Simulation summary

PBEsol+D3(BJ) run on orthorhombic In2SeS (Imm2), freestanding sheet, 1 layer finished: ionization energy = 6.07 eV
optB88-vdW run on PbO2, (110) film, about 9 Å thick finished: conduction band minimum below the vacuum level = 6.70 eV
HSE06 run on tetragonal Cs2PoCl2Br4 (I4/mmm) finished: enthalpy of formation = -1.35 eV atom⁻¹
r²SCAN run on tetragonal praseodymium rhodium silicide PrRh2Si2 (I4/mmm) finished: cell volume per atom = 17.1 Å3/atom
WC run on Ca6MoO8 (I4/mmm), Cu substituting for Ca, 1 in 12 finished: N(E) within ~0.4 eV of E_F = 0.268 states/eV per atom, DOS spin polarization near E_F = 88.18 %, net spin magnetic moment per cell = 3 Bohr magnetons, largest atomic spin magnetic moment = 1.325 Bohr magnetons
r²SCAN run on cubic Mn (manganese) (Fm-3m), substitutional Fe dopant (Fe_{Mn}), 1 in 27 finished: N(E) within ~0.4 eV of E_F = 1.347 states/eV per atom
GGA-PBEsol run on tetragonal vanadium molybdenum nitride VMoN(100) surface (P4/nmm), 5.8 Å film finished: N(E) within ~0.2 eV of E_F = 0.775 states/eV per atom
HSE06 run on tetragonal calcium iridium nickel phosphide Ca2Ir4NiP3 (P-4m2) finished: N(E) within ~0.4 eV of E_F = 0.412 states/eV per atom